| Crystal | Case | Functional | Remark | Energy (enthalpy) relative to AbBcBbA BcCaCcB stacking [meV per unit cell] | Interlayer spacing between the facing atomic planes [Å] |
|---|---|---|---|---|---|
| parallel bilayer of WSi2N4 in AbBcBbA AbBcBbA stacking | under a vertical pressure of 2 GPa, sites lettered from the bottom, anions in capitals | r²SCAN+rVV10 | not checked against measurements | 106.22 | 3.277 |
| parallel bilayer of MoSi2N4 in AbBcBbA AbBcBbA stacking | under a vertical pressure of 8 GPa, sites lettered from the bottom, anions in capitals | LDA | not checked against measurements | 208.99 | 2.967 |